DFT results

DFT (r2SCAN) run on PaMn2Al2 (I4/mmm) finished: net magnetic moment = 0.00 μB per atom
DFT (r2SCAN) run on Cr2 Si1 (Pnma) finished: net magnetic moment = 0.02 μB per atom
DFT-PBEsol run on C2 Cr1 Mn2 Ti2 (I4/mmm) finished: net magnetic moment = 0.32 μB per atom
DFT (r2SCAN) run on B2 PdCu (Pm-3m) finished: net magnetic moment = 0.00 μB per atom
DFT (r2SCAN) run on As3 Sc3 Sr1 (P4/nmm) (remark: the magnetic order is undecided) finished: net magnetic moment = 0.06 μB per atom
DFT (r2SCAN) run on Sr2HfVC2N2 (P63/mmc) finished: net magnetic moment = 0.00 μB per atom
DFT (r2SCAN) run on Cu4 Mg1 O3 (Pmm2) (remark: the magnetic order is undecided) finished: net magnetic moment = 0.01 μB per atom
r²SCAN+rVV10 run on In1 Ni2 Sb3 (P1) finished: net magnetic moment = 0.00 μB per atom
DFT (r2SCAN) run on Ba1 O12 Ru6 (I4/m) finished: net magnetic moment = 0.00 μB per atom
DFT (r2SCAN) run on Ga2 N4 Sn1 Zn1 (Pc) finished: net magnetic moment = 0.00 μB per atom
DFT (r2SCAN) run on As4 Co1 Fe3 Li4 (P-42m) finished: net magnetic moment = 0.08 μB per atom
DFT (r2SCAN) run on BaAuGaO4 (P2/c) finished: net magnetic moment = 0.00 μB per atom
DFT (r2SCAN) run on Ti3CrC (P2/m) (remark: the magnetic order is undecided) finished: net magnetic moment = 0.30 μB per atom
r²SCAN+rVV10 run on As2 Mn5 Pt1 (P4/nmm) finished: net magnetic moment = 0.09 μB per atom
r²SCAN+U+rVV10 run on FeO(OH)·H2O (P1) finished: net magnetic moment = 0.00 μB per atom
rev-vdW-DF2 run on As2 Na1 Sn2 (R-3m) finished: net magnetic moment = 0.00 μB per atom
r²SCAN+rVV10 run on SrPb3OSe3 (P4/mmm) finished: net magnetic moment = 0.00 μB per atom
DFT (r2SCAN) run on Ni1 V3 Y2 (C2) finished: net magnetic moment = 0.00 μB per atom
DFT (r2SCAN) run on Pd1 Te2 (R-3m) finished: net magnetic moment = 0.00 μB per atom
DFT (r2SCAN) run on Mg2 O5 Ta2 (C2/m) finished: net magnetic moment = 0.00 μB per atom
DFT (r2SCAN) run on ScTh3P2O3N (P3m1) finished: net magnetic moment = 0.00 μB per atom
DFT (r2SCAN) run on B1 Co2 Mn1 (Cm) finished: net magnetic moment = 0.00 μB per atom
r²SCAN+rVV10 run on BiTeS4 (C2/m) finished: net magnetic moment = 0.00 μB per atom
r²SCAN+rVV10 run on Ir4 S8 Zr1 (P-3m1) finished: net magnetic moment = 0.00 μB per atom
DFT (r2SCAN) run on B1 La7 (P-31m) (remark: the magnetic order is undecided) finished: net magnetic moment = 0.00 μB per atom
r²SCAN+rVV10 run on Hf1 P2 Se7 (C2) finished: net magnetic moment = 0.00 μB per atom
DFT-PBEsol run on As3 Ti1 V4 (Pnma) finished: net magnetic moment = 0.00 μB per atom
DFT (r2SCAN) run on Nb2 O7 Sm2 (R3m) (remark: 4f moments left out; the magnetic order is undecided) finished: net magnetic moment = 0.00 μB per atom
r²SCAN+rVV10 run on Bi1 O6 Y3 (P2_1) finished: net magnetic moment = 0.00 μB per atom
r²SCAN+U run on Cu1 Ni1 O4 Pt1 (P4_122) (remark: the magnetic order is undecided) finished: net magnetic moment = 0.14 μB per atom
r²SCAN+U run on Mo1 O5 V2 (C2/c) finished: net magnetic moment = 0.75 μB per atom
DFT (r2SCAN) run on C1 V4 (I4_1/amd) finished: net magnetic moment = 0.00 μB per atom